Computed values

1. WCoPt (Imm2), (110) surface, 10.9 Å film: mBEEF density of states within about 0.2 eV of the Fermi level 0.840 states/eV per atom
2. Ni4Al (Imma), (001) surface, 11.9 Å film: PBEsol density of states within about 0.2 eV of the Fermi level 1.171 states/eV per atom, spin polarisation near the Fermi level -34.00 %, largest spin moment on one atom 0.293 μB
3. hexagonal AlIrTa (P6̄2m): OFR2 density of states within about 0.2 eV of the Fermi level 0.384 states/eV per atom
4. tetragonal Ca₂GaSr (110) (P4/mmm), 10.6 Å thick film: HSE06 density of states within about 0.2 eV of the Fermi level 0.582 states/eV per atom
5. tetragonal CaGe₂PdPt (P4/nmm): r2SCAN density of states within about 0.2 eV of the Fermi level 0.417 states/eV per atom
6. monoclinic B₂MoNi (010) (P2₁/m), 4.5 Å thick film: LDA density of states within about 0.2 eV of the Fermi level 0.717 states/eV per atom
7. L12 AgPt₃: r2SCAN density of states within about 0.2 eV of the Fermi level 0.855 states/eV per atom
8. orthorhombic GeNbNi (100) (Pnma), 9.4 Å thick film: r2SCAN+rVV10 density of states within about 0.2 eV of the Fermi level 0.872 states/eV per atom